Simulation summary

Compound, System, Method, Remark, Result
O-precovered Ru(0001) (11.8 O per nm²) with adsorbed CO2, 1.02 nm² cell, r2SCAN+rVV10//rev-vdW-DF2, the same calculation in rev-vdW-DF2 missed its lab check on clean surfaces, "adsorption energy, with more negative values meaning stronger binding -0.29 eV"
Al(Me-amd)I2 adsorbed on Al-terminated θ-CuAl2(001), "Me-amd: N,N'-dimethylacetamidinate", rev-vdW-DF2, this method missed its lab check, "adsorption energy, with more negative values meaning stronger binding -2.11 eV; reaction energy of formation from solid aluminum and the gases CH4, NH3, HI and H2 -0.92 eV"
CH3 adsorbed on Cl-terminated Si(100)-(2×1) with one Cl per dimer atom, "coverage 0.85 per nm², intact", ωB97M-V//r2SCAN+rVV10, not checked against measurements; a bond of the surface opens, Ead (negative values indicate attraction to the surface) -0.87 eV
"EtCpH adsorbed on hydroxylated α-Al2O3(0001), with 15.3 bridging OH per nm²", "coverage 0.73 per nm², intact", rev-vdW-DF2//r2SCAN+rVV10, not checked against measurements, Ead (negative values indicate attraction to the surface) -0.66 eV